Calculated properties

Within rigid-ion Morse (force field), BaTiO3 in Amm2 (remark: doubtful) is found to have a total energy with respect to the P4mm structure of -0.01 meV atom⁻¹. Within GGA-PBEsol, BaScIr6Si4 in P6/mmm is found to have a cell volume per atom of 16.4 Å3/atom. rhombohedral Sb2Te3 in R-3m, No. 166 was studied in LDA, where its formation energy per atom equals -0.13 eV per atom. In the lab, it shows a formation enthalpy of -56.5 kJ/mol (rhombohedral, 298 K). MoRu11 in R32 was studied in GGA-PBE, where its cell volume per atom equals 13.9 Å3/atom.